{"formula": "trigonal TiTa", "sg": "P-3m1, No. 164", "xc": "PBE+D3(BJ)-ATM+SOC", "formation energy per atom [eV per atom]": 0.15}
{"formula": "spinel AlV2O4", "sg": "Fd-3m, No. 227", "case": "started as Fd-3m", "xc": "LDA", "remark": "doubtful: it includes the strain energy of another functional's geometry", "formation energy per atom [eV per atom]": -2.62}
{"formula": "trigonal ordered Ge0.5Si0.5O2", "sg": "P-3m1, No. 164", "xc": "GGA-PBEsol", "formation energy per atom [eV per atom]": -2.15}
{"formula": "tetragonal SrAl2SnO6", "sg": "P4/mmm, No. 123", "xc": "MACE-MPA-0 (machine-learned potential)", "formation energy per atom [eV per atom]": -2.43}
{"formula": "orthorhombic Ca2YInSe5", "sg": "Cmc21, No. 36", "xc": "MACE-MPA-0 (machine-learned potential)", "formation energy per atom [eV per atom]": -1.52}
{"formula": "hexagonal Hg3PAs", "sg": "P-6m2, No. 187", "xc": "GGA-PBEsol", "formation energy per atom [eV per atom]": 0.24}
{"formula": "trigonal Zn2GeS3", "sg": "P3m1, No. 156", "xc": "LDA", "formation energy per atom [eV per atom]": -0.60}
{"formula": "orthorhombic Fe2PtNi5", "sg": "Pmmm, No. 47", "xc": "PET-OMat-S (machine-learned potential)", "formation energy per atom [eV per atom]": -0.12}
{"formula": "HfSiC2", "sg": "P3m1", "xc": "LDA", "remark": "doubtful: it includes the strain energy of another functional's geometry", "formation energy per atom [eV per atom]": -0.06}
{"formula": "TaAsI", "sg": "P3m1", "xc": "PET-MAD-S 1.6 (machine-learned potential)", "remark": "doubtful: it includes the strain energy of another functional's geometry", "formation energy per atom [eV per atom]": -0.21}
{"formula": "rhombohedral ScTe2Bi3Se", "sg": "R3m, No. 160", "xc": "PBE+D3(BJ)", "formation energy per atom [eV per atom]": -0.29}
{"formula": "rhombohedral Y2LuScO6", "sg": "R3, No. 146", "case": "R3 order with 50% unlike pairs", "xc": "GGA-PBE", "formation energy per atom [eV per atom]": -3.57}
{"formula": "trigonal Pb4C3Ge", "sg": "P3m1, No. 156", "xc": "r²SCAN+rVV10+SOC", "remark": "doubtful: it includes the strain energy of another functional's geometry", "formation energy per atom [eV per atom]": 1.28}
{"formula": "hexagonal NbTi2MoS8", "sg": "P-6m2, No. 187", "xc": "LDA", "remark": "doubtful: it includes the strain energy of another functional's geometry", "formation energy per atom [eV per atom]": -1.23}
{"formula": "orthorhombic LaCoIn4", "sg": "Cmcm, No. 63", "xc": "GGA-PBE", "formation energy per atom [eV per atom]": -0.32}
{"formula": "monoclinic MoCrGe2S2", "sg": "P2/m, No. 10", "xc": "GGA-PBE", "remark": "not the ground state; doubtful: it includes the strain energy of another functional's geometry", "formation energy per atom [eV per atom]": -0.09}
{"formula": "orthorhombic Ti3MoN2", "sg": "Imm2, No. 44", "xc": "MACE-MPA-0 (machine-learned potential)", "formation energy per atom [eV per atom]": -1.12}
{"formula": "Ir2NiAgAl8", "sg": "C222", "xc": "GGA-PBEsol", "formation energy per atom [eV per atom]": -0.41}
{"formula": "hexagonal NbReS4", "sg": "P-6m2, No. 187", "xc": "PBE+D3(BJ)", "formation energy per atom [eV per atom]": -0.80}
{"formula": "orthorhombic Pb3ZrTi2O9", "sg": "Cmmm, No. 65", "xc": "r²SCAN+rVV10", "formation energy per atom [eV per atom]": -2.63}
{"formula": "orthorhombic B3P2N", "sg": "Cmc21, No. 36", "xc": "SCAN", "remark": "doubtful: it includes the strain energy of another functional's geometry", "formation energy per atom [eV per atom]": -0.49}
{"formula": "orthorhombic PbSrZr2O6", "sg": "Cmmm, No. 65", "xc": "LDA", "formation energy per atom [eV per atom]": -3.26}
{"formula": "rhombohedral Cs2TeBr3I3", "sg": "R3m, No. 160", "xc": "GGA-PBE", "remark": "doubtful: it includes the strain energy of another functional's geometry", "formation energy per atom [eV per atom]": -1.07}
{"formula": "trigonal B3AlN3As", "sg": "P3m1, No. 156", "xc": "PBE+D3(BJ)", "remark": "doubtful: it includes the strain energy of another functional's geometry", "formation energy per atom [eV per atom]": -0.80}
{"formula": "rhombohedral PdHfO3", "sg": "R-3, No. 148", "xc": "r²SCAN", "remark": "doubtful: it includes the strain energy of another functional's geometry", "formation energy per atom [eV per atom]": -2.06}
{"formula": "Zr3Ag3In2", "sg": "Pmm2", "xc": "GGA-PBEsol", "formation energy per atom [eV per atom]": -0.08}
{"formula": "trigonal AlB5N5P", "sg": "P3m1, No. 156", "xc": "r²SCAN+rVV10", "formation energy per atom [eV per atom]": -0.57}
{"formula": "monoclinic Ag10Cu2Sn3Sb", "sg": "Pm, No. 6", "xc": "GGA-PBEsol", "formation energy per atom [eV per atom]": 0.00}
{"formula": "tetragonal Mn3Co3In2", "sg": "P-4m2, No. 115", "xc": "GGA-PBEsol", "formation energy per atom [eV per atom]": 0.20}
{"formula": "monoclinic ordered YGa0.5Al0.5N2", "sg": "Cm, No. 8", "xc": "GGA-PBE", "remark": "doubtful: it includes the strain energy of another functional's geometry", "formation energy per atom [eV per atom]": -1.23}
{"formula": "monoclinic ordered SnSi1.5Ge0.5Sb4", "sg": "Pm, No. 6", "xc": "r²SCAN", "formation energy per atom [eV per atom]": 0.25}
{"formula": "monoclinic TiSnWSe6", "sg": "Cm, No. 8", "xc": "PBE+rVV10L", "remark": "doubtful: it includes the strain energy of another functional's geometry", "formation energy per atom [eV per atom]": -0.56}